{"formula": "WTi2VC4", "sg": "P-1", "case": "Zr substituting for W, 1 in 4", "xc": "r²SCAN+rVV10", "density of states N(E) averaged over approximately EF ± 0.4 eV [states/eV per atom]": 0.369}